| Formula | Space group | Case | measured | Method | Result |
|---|---|---|---|---|---|
| HfSiO | P4/nmm | - | - | PBEsol | lattice parameter along the a axis 3.266 Å; lattice constant c 7.166 Å |
| Pt4Se7Te | - | ultrathin sheet | - | PBEsol | lattice parameter along the a axis 3.765 Å; b lattice parameter 6.518 Å; thickness t measured between outermost atomic centres 7.758 Å |
| trigonal GeBi2Sb2Te7 | P3m1 | - | - | rev-vdW-DF2 | lattice parameter along the a axis 4.346 Å; lattice constant c 23.83 Å |
| hcp cobalt | P6_3/mmc | - | a = 2.507, c = 4.069 Å (293 K), density = 8.9 g/cm³ (hexagonal, 298 K) | PBE | lattice parameter along the a axis 2.491 Å; lattice constant c 4.031 Å; density ρ 9.032 g cm⁻³; mean nearest-neighbour distance 2.476 Å; smallest interatomic separation 2.476 Å |
| orthorhombic TaNbP2 (tantalum niobium phosphide) | Imm2 | - | - | PBEsol | lattice parameter along the a axis 3.307 Å; b lattice parameter 3.320 Å; lattice constant c 11.30 Å |
| tetragonal Co3NiSi8 (cobalt nickel silicide) | I4/mmm | Fe atom occupying a Ni lattice site, substituted fraction x = 1/4 | - | PBE | lattice parameter along the a axis 5.370 Å; lattice constant c 10.73 Å; mean distance between the dopant and its 8 nearest neighbours 2.315 Å; relative change in mean atomic volume -0.069 % |
| IrPt intermetallic | - | (010) slab, with a thickness of about 8 Å | - | PBEsol | lattice parameter along the a axis 2.745 Å; b lattice parameter 5.487 Å; mean nearest-neighbour distance 2.653 Å; thickness t measured between outermost atomic centres 5.754 Å |
| HfSiO4 | F-43m | - | HfSiO4 (zircon type (hafnon), I41/amd): density = 6.95 g/cm³ (synthetic) | PBE | lattice parameter along the a axis 8.245 Å; density ρ 3.207 g cm⁻³; mean nearest-neighbour distance 1.684 Å; average nearest-neighbor distance around Si (CN = 4) 1.633 Å |
| orthorhombic CaPd2Si2 (calcium palladium silicide) | Fmmm | - | - | PBEsol | lattice parameter along the a axis 5.883 Å; b lattice parameter 5.899 Å; lattice constant c 9.844 Å; density ρ 6.010 g cm⁻³; mean nearest-neighbour distance 2.564 Å; average nearest-neighbor distance around Pd (CN = 4) 2.438 Å |
| C15 CaAl2 | Fd-3m | Zr atom occupying a Ca lattice site, x_Zr = 6.25% | - | r2SCAN | lattice parameter along the a axis 7.946 Å; mean distance between the dopant and its 16 nearest neighbours 3.271 Å; relative change in mean atomic volume -1.262 % |
| vacancy-ordered double perovskite Rb2TeCl6 | Fm-3m | - | a = 10.25 Å (K2PtCl6 type (J1_1)), density = 3.15 g/cm³ (K2PtCl6 type, 298 K, pycnometry) | PBE | lattice parameter along the a axis 10.48 Å; density ρ 2.948 g cm⁻³; mean nearest-neighbour distance 2.815 Å; smallest interatomic separation 2.560 Å |
| tetragonal Mg2SnSiN4 | I-4 | Al atom occupying a Si lattice site, substituted fraction x = 1/4 | - | PBE | lattice parameter along the a axis 4.747 Å; lattice constant c 8.984 Å; mean distance between the dopant and its 4 nearest neighbours 1.893 Å; relative change in mean atomic volume 1.437 % |
| Sn3GeSi2 | Imm2 | - | - | PBE | lattice parameter along the a axis 4.296 Å; b lattice parameter 4.329 Å; lattice constant c 18.45 Å; density ρ 4.693 g cm⁻³; mean nearest-neighbour distance 2.601 Å; minimum interatomic distance excluding H atoms 2.517 Å |
| orthorhombic PtPd3Ni2Si3 (platinum palladium nickel silicide) | Amm2 | - | - | PBEsol | lattice parameter along the a axis 3.524 Å; b lattice parameter 10.56 Å; lattice constant c 6.274 Å |
| ZnGeCSe | R3m | Br substituting for Se, 1 in 7 | - | PBE | lattice parameter along the a axis 3.525 Å; lattice constant c 19.18 Å; mean distance between the dopant and its 4 nearest neighbours 2.597 Å; relative change in mean atomic volume 1.551 % |
| PdCu2O4 | C2/c | P substituting for O, 1 in 16 | - | PBEsol | lattice parameter along the a axis 7.616 Å; b lattice parameter 10.21 Å; lattice constant c 5.377 Å; mean distance between the dopant and its 3 nearest neighbours 2.214 Å; relative change in mean atomic volume 2.692 % |
| tetragonal CaMgHf2P4 (calcium magnesium hafnium phosphide) | P4/mmm | In atom occupying a Mg lattice site, substituted fraction x = 1/8 | - | PBE | lattice parameter along the a axis 5.390 Å; lattice constant c 5.362 Å; mean distance between the dopant and its 6 nearest neighbours 2.713 Å; relative change in mean atomic volume 0.422 % |
| tetragonal Si5C4Ge | I-4m2 | P atom occupying a C lattice site (site 1 of 2), x_P = 25% | - | r2SCAN | lattice parameter along the a axis 3.145 Å; lattice constant c 30.50 Å; mean distance between the dopant and its 4 nearest neighbours 2.209 Å; relative change in mean atomic volume 26.49 % |
| orthorhombic TaNb3C4 (tantalum niobium carbide) | Pmm2 | Mo atom occupying a Ta lattice site, substituted fraction x = 1/4 | - | PBEsol | lattice parameter along the a axis 3.119 Å; b lattice parameter 10.63 Å; lattice constant c 5.402 Å; mean distance between the dopant and its 6 nearest neighbours 2.228 Å; relative change in mean atomic volume -0.499 % |
| hexagonal Ba4Nb2O9 (barium niobium oxide) | P6_3/m | Pb atom occupying a Ba lattice site (site 3 of 3), substituted fraction x = 1/8 | - | PBEsol | lattice parameter along the a axis 6.048 Å; lattice constant c 16.06 Å; mean distance between the dopant and its 6 nearest neighbours 2.471 Å; relative change in mean atomic volume -2.648 % |
| Ga3AsSb2 | I-4m2 | - | - | PBEsol | lattice parameter along the a axis 4.225 Å; lattice constant c 17.83 Å |
| rhombohedral Si2CGe | R3m | - | - | PBE | lattice parameter along the a axis 3.558 Å; lattice constant c 17.77 Å; density ρ 3.602 g cm⁻³; mean nearest-neighbour distance 2.059 Å; smallest interatomic separation 1.910 Å |
| cubic Fe7Co intermetallic | Im-3m | - | - | PBE | lattice parameter along the a axis 5.682 Å |
| CdHg4S5 | F222 | - | - | PBE | lattice parameter along the a axis 5.992 Å; b lattice parameter 5.993 Å; lattice constant c 29.89 Å; density ρ 6.652 g cm⁻³; mean nearest-neighbour distance 2.590 Å; average nearest-neighbor distance around Cd (CN = 4) 2.574 Å |
| monoclinic hafnium titanate (HfTiO4) | P2_1 | Nb atom occupying a Ti lattice site, x_Nb = 25% | - | PBEsol | lattice parameter along the a axis 4.871 Å; b lattice parameter 4.945 Å; lattice constant c 5.122 Å; mean distance between the dopant and its 7 nearest neighbours 2.059 Å; relative change in mean atomic volume 1.662 % |
| tetragonal TiNbCo6 intermetallic | P4/mmm | - | - | r2SCAN | lattice parameter along the a axis 3.575 Å; lattice constant c 7.133 Å |
| rhombohedral HfZr2TiN4 (hafnium zirconium titanium nitride) | R3m | Ta atom occupying a Zr lattice site (site 1 of 2), x_Ta = 12.5% | - | PBE | lattice parameter along the a axis 3.179 Å; lattice constant c 31.05 Å; mean distance between the dopant and its 6 nearest neighbours 2.222 Å; relative change in mean atomic volume -0.831 % |
| orthorhombic Cd4HgSe2Te3 | Imm2 | - | - | r2SCAN | lattice parameter along the a axis 4.543 Å; b lattice parameter 4.544 Å; lattice constant c 31.64 Å |
| monoclinic GaB2P3 | P2_1 | Zn atom occupying a Ga lattice site, substituted fraction x = 1/4 | - | PBE | lattice parameter along the a axis 3.301 Å; b lattice parameter 5.670 Å; lattice constant c 9.283 Å; mean distance between the dopant and its 4 nearest neighbours 2.304 Å; relative change in mean atomic volume -1.081 % |
| trigonal In2Ga2Se3Te | P3m1 | P atom occupying a Se lattice site (site 3 of 3), x_P = 16.7% | - | PBE+D3(BJ) | lattice parameter along the a axis 3.949 Å; lattice constant c 16.14 Å; mean distance between the dopant and its 3 nearest neighbours 2.533 Å; relative change in mean atomic volume -3.101 % |
| cubic NbNiSi (niobium nickel silicide) | F-43m | - | - | PBEsol | lattice parameter along the a axis 5.615 Å |
| CuPt-ordered InGaP2 | R3m | - | - | PBEsol | lattice parameter along the a axis 3.973 Å; lattice constant c 19.99 Å |